Ba2IrO3 (#71), (001)-oriented surface, thickness t = 13.3 Å; SevenNet-0 (machine-learned potential); surface energy 0.22 J/m²
Ti2CrTa3C6 (P-1), N substituting for C (next to 2 Cr, 3 Ta and 1 Ti), 1 in 12; HISS; net spin magnetization integrated over the cell 4.882 Bohr magnetons; largest on-site spin moment 2.491 Bohr magnetons